We ran PBEsol on TaIrCoAl (space group P4mm) and found that its DOS within ~0.2 eV of E_F is 0.600 states/eV per atom, its ⟨v_F⟩ is 4.602 10⁵ m/s, its shear modulus (VRH average) is 116.7 GPa, its VRH Young's modulus is 301.6 GPa, its stiffness matrix element C11 is 401.5 GPa and its stiffness matrix element C12 is 147.2 GPa. When Zn2La3 (space group I4/mmm) is calculated with r2SCAN, the DOS within ~0.2 eV of E_F is 0.957 states/eV per atom, the shear modulus (VRH average) is 21.35 GPa, the VRH Young's modulus is 53.00 GPa, the stiffness matrix element C11 is 66.56 GPa, the stiffness matrix element C12 is 30.75 GPa and the stiffness matrix element C13 is 22.80 GPa. We ran HSE12s on β1-Ni3Si and found that its DOS within ~0.2 eV of E_F is 0.368 states/eV per atom and its ⟨v_F⟩ is 2.082 10⁵ m/s. We ran HSE06 on YZnCa2 (space group P4mm) and found that its DOS within ~0.2 eV of E_F is 0.889 states/eV per atom and its ⟨v_F⟩ is 2.680 10⁵ m/s.